[G₀W₀@r2SCAN + r2SCAN relaxation energies] ordered Hf0.5Zr0.5O2 (P-1), substitutional Ag on the Hf site, atomically ordered alloy (remark: less sure for a partly filled d or f shell; the host's gap may be too narrow; not converged with the cell's size; not checked against measurements): E(2-/-) - E_VBM = 2.11 eV, E(3-/2-) - E_VBM = 2.93 eV
[PBE0-D3(BJ)/SMD//B3LYP-D4] the aqueous oxidation of the Si-Si bond of SiH(OSiH3)(SiH3)-SiH3 (a cluster model of silicon's native oxide) by ClO⁻, 3 further explicit waters, etchant at 1 mol/L, one-step oxidation (remark: this method missed its lab check; only the oxidant's O transfer was searched, and its Cl transfer may be much faster): Gibbs free energy barrier at 25 °C (largest rise from the reactants or any preceding minimum) = 49.1 kJ mol⁻¹, log10 of the per-bond transition state theory rate in s⁻¹ at 25 °C in 1 M etchant = 4.2
[CCSD(T)//ωB97X-D3(BJ)] the gas-phase ligand exchange ZrF4 + GeH4 → ZrHF3 + GeH3F (remark: not checked against measurements): ΔrH(298 K) = 170.7 kJ mol⁻¹
[r2SCAN ΔSCF on r2SCAN+rVV10 geometries] clean (-111) face of HfO2 in the monoclinic phase, surface Hf atom (bonded to 6 O, and to F of the adsorbate; 1.4 Å below the adsorbate-free surface's top heavy atom) beside intact adsorbed XeF2, θ = 0.76 nm⁻² (remark: its lab check passed, but had no case like this; its calibration, in a metal, may not carry over; at best metastable, as a reacted form is lower; less sure for a transition metal in a compound): binding energy Eb of the hafnium 4f7/2 level with respect to the vacuum level of the surface without adsorbates (calibrated to one measured line) = 21.75 eV
[HSE06] V_Si near the interface in SiO2/4H-SiC model 4, with SiO2 on both polar faces, 4H-SiC(000-1)/SiO2, C face, interface 2, 1.3 Å inside the SiC, site coordination 4 C (remark: one site in one model; the defect moves or rebonds away from this site): M_tot (spin) for charge state +2 = 0.00 Bohr magnetons, shortest C–C internuclear distance across the vacancy with defect charge q = +2 = 1.51 Å
[rev-vdW-DF2] single V atom adsorbed on monolayer 1T-HfS2 (remark: the same calculation in r2SCAN+rVV10 missed its lab check on metal adatoms): adsorption energy relative to the free atom (negative = bound) = -3.890 eV
[ωB97M-V/SMD//B3LYP-D4] first intermediate (INT1) of the F⁻-induced Si-Si bond cleavage in Si(SiH3)(OH)2-SiH3 (silicon cluster model) in water, 4 further explicit waters, etchant at 1 mol/L, associative path; at this point: adduct: Si(central)–Si(leaving) Wiberg index = 0.91, central Si atomic charge (IAO) = 1.13 e, IAO charge on the leaving Si = 0.30 e, Wiberg bond order (WBO) of the new silicon–fluorine bond = 0.34
[HSE06] O-vacancy defect near the interface of an amorphous HfO2 film on amorphous Al2O3, 0.1 Å from interface 1 on the amorphous Al2O3 side (remark: one site in one model; a metastable level; a nearby site is lower; a lower state of another sort isn't counted; this method missed its lab check): defect level (+1/0) above EV of a-HfO2 = 3.93 eV
[r2SCAN+rVV10] self-standing CeO2(100) film of 6 cationic layers derived from the bulk Fm-3m fluorite structure, 1 O removed per 29 Å² of each surface, with 2 Cl added in place of each (remark: not checked against measurements): mean cation q_Bader (cation layer 1 from the surface, two-face average) = 2.29 e, mean cation q_Bader (cation layer 2 from the surface, two-face average) = 2.38 e, mean cation q_Bader (cation layer 3 from the surface, two-face average) = 2.38 e
[ωB97M-V/SMD//B3LYP-D4 with no outer waters] [Ba(C2H4O7P2)(H2O)4]²⁻(aq), distorted capped trigonal prismatic, singlet, ligand bound by 3 phosphoryl O, protonated at alcohol O; ligand, in any protonation state: 1-hydroxyethane-1,1-diphosphonate: lowest Wiberg bond order from Ba to the ligand's phosphoryl O = 0.04, max Ba–O(phosphoryl, ligand) WBI = 0.06, minimum Ba–water Wiberg bond order = 0.03, Ba–H₂O Wiberg bond order (highest value) = 0.04
[B3LYP-D4/C-PCM] second reaction intermediate for Si–N bond cleavage by HF in the silicon nitride cluster model Si(NHSiH3)2(NH2)-NHSiH3 in aqueous solution, 3 further explicit waters, etchant at 1 mol/L, associative path; at this point: adduct: Si(central)–N(leaving) bond length = 1.722 Å, angle θ between the newly formed bond and the bond to the leaving group (LG) = 90 degrees
[r2SCAN ΔSCF on r2SCAN+rVV10 geometries] hydroxylated wurtzite ZnO(0001) (5.6 bridging OH/nm²), Ti atom (in C9H21O3Ti; bonded to 3 O, and to 2 O of the surface) of the adsorbed product of the step O-H* + Ti(OiPr)4 → O-Ti(OiPr)3* + iPrOH, θ = 0.92 nm⁻² (remark: its lab check passed, but had no case like this; the slab has an unscreened polarization field; the slab's own field lowers the top's lines by roughly 0.2 eV against the substrate's; its calibration, in a metal, may not carry over; the product may have lower forms; less sure for a transition metal in a compound): binding energy Eb of the titanium 2p3/2 level with respect to the vacuum level of the surface without adsorbates (calibrated to one measured line) = 459.55 eV